Computed values

## Cu2HfO3 (C2/m)
r2SCAN meta-GGA results
atomic volume: 13.2 Å^3/atom

## Sb3SnZr2 (P-4m2)
r2SCAN meta-GGA results
atomic volume: 24.2 Å^3/atom

## Ga5Ge2Bi (P1)
r2SCAN meta-GGA results
atomic volume: 23.8 Å^3/atom

## MoN14TaTi10W2 (P1)
r2SCAN meta-GGA results
atomic volume: 9.7 Å^3/atom